Calculated properties

| Compound | Symmetry | System | Theory | Remark | Average outward breathing displacement of the defect's nearest neighbours [angstrom] | Largest displacement of a host atom [angstrom] |
|---|---|---|---|---|---|---|
| orthorhombic Al$_2$Cu | Cmcm | neutral vacant Cu site, cell size N$_{atoms}$ = 36 | DFT (PBEsol) | - | -0.002 | 0.056 |
| TiVS4 | P-3m1 | neutral Ti vacancy, under -2.4% of biaxial strain in the (0001) plane, 24-atom cell | PBE+D3(BJ) | - | -0.051 | 0.052 |
| hexagonal CdZn$_2$O$_3$ | P6$_3$mc | neutral vacant Zn site (site 2 of 2), cell size N$_{atoms}$ = 36 | DFT (PBEsol) | - | 0.339 | 0.387 |
| trigonal TaHf$_5$CN$_5$ | P3m1 | neutral vacant N site (site 1 of 5), cell size N$_{atoms}$ = 36 | r2SCAN meta-GGA | - | -0.070 | 0.141 |
| trigonal ordered Mg$_{0.375}$Zn$_{0.625}$O | P3m1 | neutral vacant Mg site (site 3 of 3), cell size N$_{atoms}$ = 48 | DFT (PBEsol) | - | 0.235 | 0.295 |
| triclinic CdZn$_5$Te$_6$ | P1 | neutral vacant Te site (site 3 of 6), cell size N$_{atoms}$ = 24 | r2SCAN meta-GGA | - | -0.024 | 1.333 |
| thiospinel FeCr$_2$S$_4$ | - | neutral vacant Cr site, cell size N$_{atoms}$ = 28 | r2SCAN meta-GGA | - | 0.092 | 0.142 |
| NaLiAl2Se4 | C2221 | neutral Na vacancy, 32-atom cell | DFT (PBEsol) | - | -0.113 | 0.492 |
| Zr3Mo3Bi2 | R32 | neutral Bi vacancy, 32-atom cell | DFT (PBE) | - | -0.073 | 0.523 |
| monoclinic ordered CdSe$_{0.2}$Te$_{0.8}$ | Cm | neutral vacant Te site (site 3 of 4), cell size N$_{atoms}$ = 30 | r2SCAN meta-GGA | - | -0.419 | 0.865 |
| rhombohedral TiHfCN | R3m | neutral vacant N site, cell size N$_{atoms}$ = 28 | DFT (PBEsol) | - | 0.073 | 0.108 |
| monoclinic ZrTi$_2$GeO$_8$ | Pm | neutral vacant O site (site 4 of 8), cell size N$_{atoms}$ = 24 | r2SCAN meta-GGA | - | 0.057 | 1.217 |
| vacancy-ordered double perovskite Rb2TeCl6 | Fm-3m | neutral Te vacancy, 36-atom cell | DFT (PBE) | - | 0.411 | 1.134 |
| TiAl3 | C2/m | neutral Al vacancy (next to 12 Al), 24-atom cell | r2SCAN meta-GGA | - | -0.021 | 0.104 |
| CoNiTi2O6 | R3 | neutral Co-on-Ti antisite (site 1 of 2), 40-atom cell | DFT (PBEsol) | not the ground state | -0.018 | 0.116 |
| tetragonal perovskite BaTiO$_3$ | - | neutral vacant Ba site, -2.4% biaxial strain in the (001) plane, 30-atom supercell | DFT (PBE) | - | 0.062 | 0.110 |
| monoclinic Si$_{11}$C | Cm | neutral vacant Si site (site 2 of 11), cell size N$_{atoms}$ = 36 | r2SCAN meta-GGA | - | -0.284 | 0.574 |
| trigonal In$_3$GaAl$_2$Sb$_6$ | P3m1 | neutral In-on-Sb antisite (next to 4 Al), cell size N$_{atoms}$ = 36 | r2SCAN meta-GGA | - | -0.024 | 0.081 |
| hexagonal ordered In$_{0.5}$Ga$_{0.5}$S | P$\bar{6}$m2 | neutral vacant S site (next to 3 In), cell size N$_{atoms}$ = 32 | PBE+D3(BJ) | - | -0.237 | 0.240 |
| hexagonal MgY | P$\bar{6}$m2 | neutral Mg-on-Y antisite (next to 12 Y), cell size N$_{atoms}$ = 24 | r2SCAN meta-GGA | - | -0.032 | 0.079 |
| tetragonal HfTi$_2$N$_3$ | I4/mmm | neutral vacant N site (next to 1 Hf and 5 Ti), cell size N$_{atoms}$ = 30 | DFT (PBE) | - | 0.093 | 0.100 |
| monoclinic In$_2$Ga$_4$PSb$_5$ | Pm | neutral P-on-Ga antisite (site 4 of 4), cell size N$_{atoms}$ = 24 | DFT (PBE) | - | -0.010 | 0.093 |
| hexagonal Li$_2$Co$_3$NbO$_8$ | P6$_3$mc | neutral Nb-on-Co antisite, cell size N$_{atoms}$ = 28 | DFT (PBE) | - | 0.056 | 0.308 |
| trigonal Sc$_2$AlN$_3$ | P$\bar{3}$m1 | neutral Al-on-Sc antisite, cell size N$_{atoms}$ = 24 | DFT (PBEsol) | - | -0.059 | 0.078 |
| GeSi2C3 | Cm | neutral Si vacancy (site 3 of 4), 36-atom cell | DFT (PBEsol) | - | 0.071 | 0.230 |
| GaAl2As3 | P3m1 | neutral As vacancy (next to 3 Al and 1 Ga), under +1% of biaxial strain in the (0001) plane ({111} on the underlying cubic axes), 54-atom cell | DFT (PBEsol) | - | -0.265 | 0.719 |
| orthorhombic ordered CuIn$_{0.5}$Al$_{1.5}$ | Fmm2 | neutral In-on-Al antisite (7-fold site), cell size N$_{atoms}$ = 36 | DFT (PBE) | - | 0.091 | 0.190 |
| Ta2Si | I4/mcm | neutral Ta vacancy, 24-atom cell | DFT-LDA | - | -0.021 | 0.174 |
| rhombohedral InAlAsSb | R3m | neutral vacant In site, cell size N$_{atoms}$ = 28 | DFT (PBE) | - | -0.486 | 0.604 |
| Be5Pd | Cm | neutral Be vacancy (site 3 of 3), under -0.5% of biaxial strain in the (110) plane, 36-atom cell | DFT (PBE) | - | -0.070 | 0.093 |
| monoclinic Mg$_2$GeSiN$_4$ | P2$_1$ | neutral vacant Mg site (site 1 of 2), cell size N$_{atoms}$ = 32 | DFT-LDA | - | 0.173 | 0.264 |
| In2Ga2S2TeSe | P31m | neutral Te-on-In antisite (next to 1 In, 2 Se and 1 Te), 24-atom cell | PBE+D3(BJ) | - | 0.094 | 1.098 |